Calculations on the (101̄) surface plane of Cr(SO₄)F (C2/c, #15) (O termination above CrSO₂F, from the bulk band edges) with HSE06 yield an electron affinity of 4.57 eV.

Calculations on the (011) surface plane of lithium yttrium tungstate (P2/c, #13) (half a plane of Li₂O₂ termination above O, from the bulk band edges) with HSE06 yield an electron affinity of 3.65 eV.